We ran PBEsol on rhombohedral Rh4Fe (R-3m) and found that its D(E) averaged from about 0.2 eV below to about 0.2 eV above EF is 1.279 states/eV per atom, its spin polarisation near the Fermi level is -5.19 %, its G_Hill is 151.5 GPa, its Hill Young's modulus EH is 381.6 GPa, its C11 is 498.2 GPa and its C12 is 161.9 GPa.
We ran PBEsol on orthorhombic Ba2IrCuCd4 (Amm2) and found that its cell parameter a is 8.046 Å, its b lattice parameter is 4.436 Å, its lattice constant c is 11.04 Å, its volumetric mass density is 8.262 g/cm^3 and its avg. NN distance rNN is 2.850 Å.
When monoclinic GaFeTa2O8 (Cm) is calculated with HSE06, the volume per atom is 13 Å^3/atom.
When orthorhombic ordered Mg0.25Cd0.25Zn0.25Hg0.25Te (Pmm2) (+2% [010] uniaxial strain, lateral dimensions fixed) is calculated with r²SCAN, the hole effective mass (harmonic mean over directions) is 0.228 m_0, the E_strain is 2.570 meV/atom and the uniaxial normal stress (compression negative) is 1.309 GPa.
When Ti3SnO8 (Immm) is calculated with DD-RSH-CAM, the theoretical Eg is 4.3 eV.
We ran r²SCAN on a 2D slab of VOCl (biaxially strained in plane by +4.8%) and found that its IP is 6.1 eV.
We ran rev-vdW-DF2 on monoclinic MoSSe (Cm) and found that its ΔEf is -0.9 eV per atom.
When orthorhombic SnO (Pmn21) ([100]–[001] shear strain: +6.75%) is calculated with mTASK, the electron effective mass m* is 0.37 m_0.
We ran r²SCAN on Nb3MoRu2 (P4/mmm) and found that its optical reflectivity at a wavelength of 589 nm is 64.42 %, its optical constant n at 589 nm is 4.434, its extinction coefficient at 589 nm is 4.508, its optical constant n at 193 nm is 0.994 and its extinction coefficient at 193 nm is 3.135.
We ran PBEsol on tetragonal Ca2NbO4 (I4/mmm) and found that its volume per atom is 13 Å^3/atom.
When rhombohedral As4Se3 (R-3m) is calculated with rev-vdW-DF2, the volume per atom is 23 Å^3/atom.
When WPd6Ga (P4/mmm) (+1% biaxial strain in the (100) plane) is calculated with r²SCAN, the D(E) averaged from about 0.2 eV below to about 0.2 eV above EF is 0.651 states/eV per atom, the E_strain is 2.258 meV/atom and the average in-plane stress (tensile positive) is 2.413 GPa.